GeHfO4 (#15), Bi at the Hf position, sublattice concentration 1/4
functional: LDA
remark: doubtful: it includes the strain energy of another functional's geometry
substitutional energy: 8.61 eV

orthorhombic ZnSiN2 (Pna21), Fe substituting for Si, 1 in 8
functional: BEEF-vdW
remark: doubtful: it includes the strain energy of another functional's geometry
substitutional energy: 4.89 eV